Computed values

When an O atom (bonded to 2 In and 1 Ga; 3.72 Å from the defect) at an O vacancy (charge 0; the missing O was bonded to 2 In and 1 Zn; nearest metals In at 1.8 Å, In at 1.8 Å, Zn at 2.9 Å, Zn at 3.4 Å and Ga at 3.6 Å) in amorphous InGaZnO4 is calculated with r2SCAN (remark: not checked against measurements; a learned potential made the glass; with the core hole its sign may differ), the initial-state O 1s core-level shift (CLS) from the mean O binding energy in the defect-free film is -0.32 eV and the O 1s binding energy shift in the initial-state approximation, relative to the same atom without the defect is -0.32 eV.